DFT results

Crystal & Space group & System & Functional & Base-10 logarithm of the conduction-band electron concentration (cm⁻³) at T = 300 K & Base-10 logarithm of the donor concentration in solid solution (atoms/cm³) & E$_{C}$ − E$_{F}$ at 300 K [eV] \\
\hline
MgZnO2 & I41/amd & put: donor, on: cation, density: saturated, kelvin: 300, level: hse06-edges & py-sc-fermi, on r2SCAN's energies with HSE06's band edges & 14.4 & 18.3 & 0.25 \\
orthorhombic MgZn$_{2}$O$_{3}$ (magnesium zinc oxide) & No. 36 & put: donor, on: cation, density: saturated, kelvin: 300, level: hse06-edges & py-sc-fermi, on r2SCAN's energies with HSE06's band edges & 17.5 & 18.0 & 0.06 \\